Computed values

Formula & Space group & Case & Method & Remark & Result \\
\hline
Heusler Co$_{2}$TiSn (110) surface & Fm$\bar{3}$m & Co$_{2}$TiSn termination above Co$_{2}$TiSn & DFT-r2SCAN & - & work function 4.49 eV \\
K2H7P3O9 & P-1 & (010) surface, ending in H over KH, from the bulk band edges & DFT-HSE06 & - & electron affinity -0.94 eV \\
BaV$_{8}$O$_{21}$ & P$\bar{1}$ & - & DFT-r2SCAN & - & energy of formation -2.58 eV/atom \\
CaCu$_{3}$Ti$_{4}$O$_{12}$ & Im$\bar{3}$ & Cu/Ti site exchange, charge: 0 & DFT-r2SCAN & - & energy to exchange two nearby atoms 1.24 eV \\
orthorhombic Y$_{2}$W$_{3}$O$_{12}$ & Pbcn & O vacancy ($\mathrm{V_{O}}$), on the 8d position, fractional coordinates 0.24, 0.18, 0.48 & DD-RSH-CAM & - & transition level above valence band (+2/0) 5.24 eV; transition level below conduction band (+2/0) 3.71 eV; transition level above valence band (0/-1) 8.23 eV; transition level below conduction band (0/-1) 0.71 eV \\
SeS (133) surface & Fddd & SeS termination above SeS and SeS, from the bulk band edges & DFT-HSE06 & - & electron affinity 3.56 eV \\
chalcopyrite In$_{0.5}$Al$_{0.5}$As & - & neutral As vacancy ($\mathrm{V_{As}}$), As-rich & r2SCAN+rVV10 & - & unrelaxed formation energy 4.23 eV; change of net moment 1 μB \\
LaPt$_{2}$ZnSi (100) surface & P4/nmm & LaPt$_{2}$ZnSi termination above LaPt$_{2}$ZnSi & DFT-r2SCAN & - & outer atoms move out from slab middle (La) -0.12 Å; outer atoms move out from slab middle (Zn) -0.07 Å; outer atoms move out from slab middle (Si) 0.04 Å \\
orthorhombic GeS2 & Fdd2 & S on Ge's site, site 16b at 0.12 0.11 0.27 & r2SCAN+rVV10 with HSE06 band edges & further charges may be stable & transition level above valence band (+2/0) 1.27 eV; transition level below conduction band (+2/0) 2.26 eV; transition level above valence band (0/-1) 2.19 eV; transition level below conduction band (0/-1) 1.33 eV; transition level above valence band (-1/-2) 2.48 eV; transition level below conduction band (-1/-2) 1.04 eV \\
Be$_{2}$SnGeAs$_{4}$ & I$\bar{4}$ & - & DFT-r2SCAN & - & volume 21.0 Å³/atom \\
Zr$_{0.25}$Sc$_{0.75}$Ir$_{3}$B$_{4}$ & P6$_{3}$/m & configurationally random alloy & DFT-r2SCAN & - & energy of formation -0.62 eV/atom \\
YP$_{5}$O$_{14}$ & C2/c & S atom occupying an O lattice site ($\mathrm{S_{O}}$), 8f site at (0.08, 0.07, 0.09), most favorable growth conditions for the defect & r2SCAN with HSE06 band edges & further charges may be stable & formation energy with Fermi level at valence band top (charge +2) -2.00 eV; formation energy with Fermi level at valence band top (charge +1) -0.78 eV; formation energy with Fermi level at valence band top (charge 0) 0.95 eV \\
Ba$_{2}$Ge (100) surface & Pnma & Ba termination above Ba & DFT-r2SCAN & - & surface energy 0.56 J/m2 \\
C$_{12}$H$_{8}$CdN$_{8}$S$_{2}$ & P$\bar{1}$ & neutral C vacancy ($\mathrm{V_{C}}$), Wyckoff 2i, x = 0.46, y = 0.51, z = 0.35, carbon-rich growth & r2SCAN+rVV10 & - & defect formation energy 1.14 eV \\
Zn$_{0.378}$Mg$_{0.622}$Te & F$\bar{4}$3m & configurationally random alloy & DFT-HSE06 & - & calculated band gap with spin-orbit coupling 2.55 eV; calculated gap bowing 0.60 eV \\
Al$_{3}$BC$_{3}$ & P6$_{3}$cm & Al-on-B antisite defect ($\mathrm{Al_{B}}$), 4b site (1/3, 2/3, 0.26), under the growth conditions most favorable for the defect & r2SCAN with HSE06 band edges & further charges may be stable & formation energy with Fermi level at valence band top (charge 0) 1.91 eV; formation energy with Fermi level at valence band top (charge -1) 4.07 eV; formation energy with Fermi level at valence band top (charge -2) 6.14 eV; formation energy with Fermi level at valence band top (charge -3) 9.09 eV; formation energy with Fermi level at valence band top (charge -4) 12.05 eV \\
SrSnO3 & Cmcm & Nd on Sr's site, in the growth that favours it most & r2SCAN with HSE06 band edges & - & formation energy with Fermi level in mid gap -0.67 eV \\
Rb$_{2}$LiNbS$_{4}$ (001) surface & P$\bar{1}$ & Rb termination above S & r2SCAN+rVV10 & - & mean surface energy 0.30 J/m²; mean tensile surface stress averaged over directions 0.1 N/m \\
AlV$_{2}$O$_{4}$ (110) surface & I4$_{1}$/amd & Al termination above V$_{2}$O$_{4}$ and, on the other side, V$_{2}$O$_{4}$ termination above Al & DFT-r2SCAN & - & mean surface energy 1.97 J/m²; mean tensile surface stress averaged over directions 1.1 N/m \\
molybdenite (MoS$_{2}$) & P6$_{3}$/mmc & Ru at an interstitial site ($\mathrm{Ru_{i}}$), under the most favorable growth conditions for the defect & r2SCAN+rVV10 with HSE06 band edges & further charges may be stable & formation energy with Fermi level at valence band top (charge +2) 2.02 eV; formation energy with Fermi level at valence band top (charge +1) 2.47 eV; formation energy with Fermi level at valence band top (charge 0) 2.81 eV; formation energy with Fermi level at valence band top (charge -1) 3.62 eV; formation energy with Fermi level at valence band top (charge -2) 4.82 eV \\
Ag$_{2}$Ga$_{2}$Te$_{3}$Se & C2 & hole self-trapping & r2SCAN+rVV10 & no self-trapped carrier was found & trapping energy 0.00 eV \\
K$_{2}$TeI$_{6}$ & P2$_{1}$/c & Sb atom occupying a Te lattice site ($\mathrm{Sb_{Te}}$), Δμ from equilibrium with the host's decomposition products & r2SCAN+rVV10 with HSE06 band edges & - & formation energy with Fermi level in mid gap 0.31 eV \\
InGaZnO$_{4}$ & P2/m & vacancy–H defect pair ($\mathrm{V_{O}}$–$\mathrm{H_{i}}$), ordered mixed crystal & DFT-r2SCAN & v_O–H_i(+3) may not be converged & transition level above valence band (+3/+1) 0.78 eV \\
Ba$_{3}$In$_{2}$P$_{4}$ (101) surface & C2/c & In termination above P, from the bulk band edges & r2SCAN+rVV10 & - & ionization energy 3.64 eV \\
xenotime YPO4 & I41/amd & O vacancy & r2SCAN with HSE06 band edges & further charges may be stable & transition level above valence band (+2/0) 2.81 eV; transition level below conduction band (+2/0) 5.01 eV; transition level above valence band (0/-1) 6.86 eV; transition level below conduction band (0/-1) 0.96 eV \\
ScAlTeO6 & P-31c & Te on Al's site, in the growth that favours it most & r2SCAN with HSE06 band edges & further charges may be stable & formation energy with Fermi level at valence band top (charge +3) -5.39 eV; formation energy with Fermi level at valence band top (charge +2) -2.44 eV; formation energy with Fermi level at valence band top (charge +1) 0.17 eV \\
Ba$_{4}$Sn$_{3}$O$_{10}$ & I4/mmm & interstitial Ba ($\mathrm{Ba_{i}}$) & DFT-HSE06 & further charges may be stable & transition level above valence band (+2/+1) 3.06 eV; transition level below conduction band (+2/+1) 0.06 eV; transition level above valence band (+1/0) 3.11 eV; transition level below conduction band (+1/0) 0.01 eV \\
Ca$_{3}$Cu$_{2}$Zn$_{2}$As$_{4}$ & P$\bar{3}$m1 & Zn-on-Cu antisite defect ($\mathrm{Zn_{Cu}}$) & r2SCAN with HSE06 band edges & - & transition level above valence band (+1/0) 0.64 eV; transition level below conduction band (+1/0) 0.03 eV \\
defect chalcopyrite ZnGa$_{2}$S$_{4}$ & I$\bar{4}$ & Ga vacancy ($\mathrm{V_{Ga}}$), 2b (0, 0, 0.5) & r2SCAN with HSE06 band edges & further charges may be stable & transition level above valence band (+3/+2) 0.26 eV; transition level below conduction band (+3/+2) 3.28 eV; transition level above valence band (+2/+1) 0.81 eV; transition level below conduction band (+2/+1) 2.73 eV; transition level above valence band (+1/-1) 1.43 eV; transition level below conduction band (+1/-1) 2.12 eV \\
NiCo$_{4}$VS$_{8}$ & R3m & Co/V site exchange, charge: 0 & DFT-r2SCAN & - & energy to exchange two nearby atoms 0.10 eV \\
ordered Hg$_{0.2}$Cd$_{0.8}$O (100) surface & I4/m & HgO termination above CdO & DFT-r2SCAN & - & work function 5.08 eV \\
thortveitite-type Zn$_{2}$P$_{2}$O$_{7}$ (010) surface & - & Zn termination above 2 O, from the bulk band edges & DFT-r2SCAN & - & ionization energy 7.17 eV \\